When [Cd(C$_2$O$_4$)(OH)(H$_2$O)$_2$]− in water (distorted trigonal bipyramidal, singlet, ligand bound by 2 carboxyl O; ligand, in any protonation state: oxalate) is calculated with B3LYP-D4/C-PCM with no outer waters, the minimum Cd–O_carboxyl bond distance is 2.254 Å, the length of the longest cadmium–carboxyl oxygen bond is 2.303 Å, the Cd–O$_{OH}$ distance is 2.122 Å, the shortest Cd–O$_w$ bond distance is 2.376 Å and the longest Cd–O(aqua) distance is 2.424 Å.